rVV10 gives VMoS₄ (No. 12) a Mo-site bond length averaged over the 6 nearest neighbours of 2.424 Å.
r2SCAN predicts that Mg2Cu3Si-type Mn₂Co₃Ge (-0.5% biaxial strain in the (11-20) plane) has a DOS within ~0.4 eV of E_F of 0.583 states/eV per atom, a spin polarization around the Fermi energy of -45.71 %, a largest atomic spin magnetic moment of 3.888 μ_B, a strain energy per atom of 0.626 meV/atom and an avg. in-plane stress (+ = tension) of -1.440 GPa.